Computed values

When Sc4Bi3SbSe4 (space group I4mm) is calculated with N12, the near-Fermi-level density of states (DOS, window half-width ≈ 0.4 eV) is 0.461 states/eV per atom and the mixing energy relative to ScSbSe and ScBiSe in the P4/nmm structure is 2.900 meV/atom.
When In3GaN3Sb (space group Cm) is calculated with DFT (r2SCAN) (remark: doubtful), the near-Fermi-level density of states (DOS, window half-width ≈ 0.4 eV) is 0.174 states/eV per atom.
We ran DFT (r2SCAN) on BaLaZnIn3 (space group P3m1) and found that its near-Fermi-level density of states (DOS, window half-width ≈ 0.4 eV) is 0.367 states/eV per atom and its maximum phonon frequency at Γ (simulation cell) is 156.2 cm⁻¹.
We ran hybrid DFT (HSE06) on InBi (space group F-43m) and found that its near-Fermi-level density of states (DOS, window half-width ≈ 0.4 eV) is 0.063 states/eV per atom and its maximum phonon frequency at Γ (simulation cell) is 147.1 cm⁻¹.
When CaHfNb2B8 (space group Immm) is calculated with r2SCAN+SOC, the near-Fermi-level density of states (DOS, window half-width ≈ 0.4 eV) is 0.151 states/eV per atom.
We ran DFT (r2SCAN) on Sr4IrRu (space group P4/mmm) and found that its near-Fermi-level density of states (DOS, window half-width ≈ 0.4 eV) is 0.763 states/eV per atom and its maximum phonon frequency at Γ (simulation cell) is 155.5 cm⁻¹.
We ran DFT (r2SCAN) on Sr3Zn (space group P4/mmm) and found that its near-Fermi-level density of states (DOS, window half-width ≈ 0.4 eV) is 0.960 states/eV per atom.
When Nb4VCrC2N4 (space group Cm) is calculated with DFT (r2SCAN), the near-Fermi-level density of states (DOS, window half-width ≈ 0.4 eV) is 0.372 states/eV per atom.
We ran AM05 on Zr3TiZn2N2 (space group Pm) and found that its near-Fermi-level density of states (DOS, window half-width ≈ 0.4 eV) is 0.489 states/eV per atom.
We ran r2SCAN+D3(BJ)-ATM on La3Y2Ta2O12 (space group Cm) (remark: doubtful: a missing or small moment may come from starting with too little spin, or none) and found that its near-Fermi-level density of states (DOS, window half-width ≈ 0.4 eV) is 0.102 states/eV per atom.
We ran PBEsol+SOC on MoAs2 (space group Pa-3) and found that its near-Fermi-level density of states (DOS, window half-width ≈ 0.4 eV) is 0.831 states/eV per atom, its maximum spin magnetic moment on a single atom is 1.852 μB and its max. abs. orbital moment on a single atom is 0.041 μB.
We ran HSE06+D3(BJ) on Pt5S3Se5Te2 (space group P3m1) (-2% biaxial strain in the (0001) plane) (remark: doubtful: it relaxed to a cell whose proportions differ from the given one's by over 8%) and found that its near-Fermi-level density of states (DOS, window half-width ≈ 0.4 eV) is 0.158 states/eV per atom, its strain energy is 8.560 meV/atom and its mean in-plane normal stress in the tension-positive convention is -3.735 GPa.